First-principles data

Compound  Space group  System  Method  Remark  Magnetization M [μB/atom]
tetragonal lithium cobalt oxide (LiCoO2)  P4/mmm, no. 123  -  PBEsol  -  0.5
LaYFe2O6  P4/mmm  -  optB88-vdW  -  0.5
monoclinic VPtS2Se2  P2/m, no. 10  -  PBE+D3(BJ)  -  0.2
orthorhombic Fe-Co-Pt-Ni compound Fe2Co3PtNi2  Pmmm, no. 47  -3% biaxial strain in the (001) plane  AM05  -  1.4
Fe3Pt3PdNi5  Pm  +0.5% uniaxial strain along [100]  PBE  -  1.2
orthorhombic Fe-Co-Ni compound Fe3Co4Ni5  Pmmm, no. 47  -  LDA  -  1.5
rock-salt CrN  Fm-3m  -  PBE  not the ground state  1.2
rhombohedral titanium bismuth iron oxide (TiBiFe2O6)  R3, no. 146  +4.5% biaxial strain in the (0001) plane  PBE  -  0.0
normal spinel CoGa2O4  -  +2% uniaxial strain along [110]  TASK  -  0.0
C15 ZrCo2  Fd-3m  spins ferromagnetic  rSCAN  -  0.7
FeCoNi2  Pmm2  -3% biaxial strain in the (001) plane  r²SCAN  -  1.5
rhombohedral lanthanum titanium aluminum oxide (LaTiAl2O6)  R32, no. 155  at 7.5 GPa  PBE  -  0.1